Q: What does r²SCAN give for the point defect v<sub>Si</sub><sup>×</sup> in Cd<sub>2</sub>SnSiAs<sub>4</sub> (space group #121) (32-atom cell)?
A: The density of states within about 0.4 eV of the Fermi energy is 0.340 states/eV per atom.

Task: estimate the revTPSS result for a neutral Cu vacancy (site 2 of 3) in η2-AlCu (space group C2/m) (30-atom cell).
Answer: density of states within about 0.4 eV of the Fermi energy 0.212 states/eV per atom

Q: What does r²SCAN give for PdNb<sub>2</sub>S<sub>4</sub>Se<sub>2</sub> (space group #12)?
A: The density of states within about 0.4 eV of the Fermi energy is 0.156 states/eV per atom.

Q: What does LDA give for BaSr<sub>3</sub>Mg<sub>4</sub>Ag<sub>4</sub> (space group #38)?
A: The density of states within about 0.4 eV of the Fermi energy is 0.620 states/eV per atom.

Task: estimate the r²SCAN result for the point defect Sb<sub>P</sub> (next to 2 Co, 1 Fe and 1 P) in FeCoP<sub>4</sub> (space group #10) (1 in 16).
Answer: density of states within about 0.4 eV of the Fermi energy 0.143 states/eV per atom, spin polarization P close to the Fermi level 30.04 %, M<sub>tot</sub> per cell 2 μ_B and highest spin magnetic moment among all atomic sites 0.866 μ_B

Task: estimate the r²SCAN result for K2TaBr4I2 (space group I4/mmm).
Answer: density of states within about 0.4 eV of the Fermi energy 0.692 states/eV per atom

Task: estimate the r²SCAN+D3(BJ)-ATM result for S substituting for B in Ti4BN2 (space group Cmcm) (1 in 6).
Answer: density of states within about 0.4 eV of the Fermi energy 0.402 states/eV per atom

Q: What does HSE give for In<sub>4</sub>Bi<sub>2</sub>SeS (space group #22)?
A: The density of states within about 0.4 eV of the Fermi energy is 0.266 states/eV per atom and the formation energy referenced to the I41/amd phases of In<sub>2</sub>BiSe and In<sub>2</sub>BiS is 1.657 meV atom⁻¹.

Q: What does mBEEF give for the point defect v<sub>N</sub><sup>×</sup> in BaPdN (space group #131) (24-atom cell)?
A: The density of states within about 0.4 eV of the Fermi energy is 0.514 states/eV per atom.

Q: What does BEEF-vdW give for the point defect v<sub>P</sub><sup>×</sup> (next to 3 Cu) in Sr<sub>2</sub>NiCuP<sub>2</sub> (space group #187) (24-atom cell) (remark: doubtful)?
A: The density of states within about 0.4 eV of the Fermi energy is 0.395 states/eV per atom.

Q: What does HSE give for WAlO4 (space group Cmmm)?
A: The density of states within about 0.4 eV of the Fermi energy is 0.051 states/eV per atom.

Q: What does GGA-PBEsol give for the point defect Pt<sub>Pd</sub> in Pd<sub>2</sub>P (space group #225) (1 in 16)?
A: The density of states within about 0.4 eV of the Fermi energy is 0.670 states/eV per atom.

Task: estimate the GGA-PBEsol result for the point defect v<sub>Zr</sub><sup>×</sup> in ZrCoPt<sub>2</sub> (space group #139) (36-atom cell).
Answer: density of states within about 0.4 eV of the Fermi energy 0.824 states/eV per atom, spin polarization P close to the Fermi level -50.45 %, M<sub>tot</sub> per cell 13.86 μ_B and highest spin magnetic moment among all atomic sites 1.622 μ_B

Q: What does HISS give for the point defect Cu<sub>Pt</sub> (site 3 of 4) in Ti<sub>2</sub>Pt<sub>9</sub>Pd (space group #123) (1 in 18)?
A: The density of states within about 0.4 eV of the Fermi energy is 0.456 states/eV per atom.

Q: What does HSE give for the point defect P<sub>Te</sub> in Sc<sub>3</sub>Sb<sub>2</sub>Te (space group #194) (1 in 6)?
A: The density of states within about 0.4 eV of the Fermi energy is 0.312 states/eV per atom.

Q: What does GGA-PBEsol give for the point defect N<sub>C</sub> (next to 3 Hf and 3 W) in Hf<sub>2</sub>Nb<sub>2</sub>WC<sub>5</sub> (space group #160) (1 in 20)?
A: The density of states within about 0.4 eV of the Fermi energy is 0.284 states/eV per atom.

Task: estimate the TASK result for the point defect Se<sub>C</sub> (next to 6 Zr) in Al<sub>4</sub>Zr<sub>2</sub>C<sub>5</sub> (space group #12) (1 in 15).
Answer: density of states within about 0.4 eV of the Fermi energy 0.121 states/eV per atom

Task: estimate the HSE result for the point defect Au<sub>Zn</sub><sup>×</sup> in Au<sub>2</sub>AgZn (space group #123) (32-atom cell).
Answer: density of states within about 0.4 eV of the Fermi energy 0.230 states/eV per atom

Q: What does SCAN+rVV10 give for Si substituting for Ga in Sr3TaGa2O9 (space group P-3m1) (1 in 4)?
A: The density of states within about 0.4 eV of the Fermi energy is 0.315 states/eV per atom.

Task: estimate the GFN1-xTB (tight binding) result for the point defect v<sub>Ge</sub><sup>×</sup> (site 4 of 5) in Ge<sub>9</sub>C (space group #8) (30-atom cell).
Answer: density of states within about 0.4 eV of the Fermi energy 0.303 states/eV per atom

Q: What does HSE give for the point defect v<sub>La</sub><sup>×</sup> (site 2 of 2) in SrLaO (space group #2) (36-atom cell)?
A: The density of states within about 0.4 eV of the Fermi energy is 0.644 states/eV per atom.

Task: estimate the HSE result for Pt<sub>2</sub>NiAl<sub>3</sub> (space group #160).
Answer: density of states within about 0.4 eV of the Fermi energy 0.354 states/eV per atom

Q: What does HISS give for CaRu<sub>2</sub>Zn<sub>2</sub>B (space group #123)?
A: The density of states within about 0.4 eV of the Fermi energy is 0.413 states/eV per atom.

Task: estimate the OFR2 result for the point defect Ga<sub>Al</sub> in Ti<sub>8</sub>Al<sub>2</sub>CN<sub>5</sub> (space group #164) (25% Ga).
Answer: density of states within about 0.4 eV of the Fermi energy 0.349 states/eV per atom